Calculated properties

[r2SCAN+rVV10] clean TiN(100) surface, reaction pyrrole → NC4H4* + H* (by N-H scission, with the H going to the surface's N), 1.16 nm² supercell: Bader charge of the reacting Ti atom at the transition state = 1.84 e, Bader charge of the reacting H atom at the transition state = 0.49 e